Computed values

RPA+rSE@PBEsol//r2SCAN+rVV10 gives HF adsorbed on α-cristobalite SiO2(101) with 4.9 Si-H per nm² (coverage 0.61 per nm², intact) (remark: not checked against measurements) an Ead (negative values indicate attraction to the surface) of -0.31 eV.